DFT results

HSE06 gives Al2B2As3P (Pm) a computed band gap of 0.8 eV.
HSE06 predicts that La₂SeSF₂ (Imm2) has a computed band gap of 2.4 eV.
DD-RSH-CAM gives GeSeH₂ (Cm) (at the lattice parameters of GeSH₂) a computed band gap of 2.7 eV.
HSE06 predicts that Lu₂PdAg (P4/mmm) (ε_[110] = +1%, uniaxial) has a computed band gap of 0.0 eV.